Calculated properties

bare wurtzite ZnO(10-10), recoil ejection of Zn from the surface, kick along the outward normal to the Zn atom, which has 4 Zn-O bonds to the surface and lies 0.84 Å below the highest atom, 1.34 nm² cell at 0 K, one trajectory after a recoil of 14.72 eV / r2SCAN molecular dynamics / instantaneous restoring force experienced by Zn at time 8.18 fs: 1.72 eV/Å / instantaneous restoring force experienced by Zn at time 16.66 fs: 1.85 eV/Å / instantaneous restoring force experienced by Zn at time 23.97 fs: 3.09 eV/Å / instantaneous restoring force experienced by Zn at time 33.31 fs: 4.15 eV/Å / instantaneous restoring force experienced by Zn at time 41.88 fs: 4.51 eV/Å / instantaneous restoring force experienced by Zn at time 53.62 fs: 2.49 eV/Å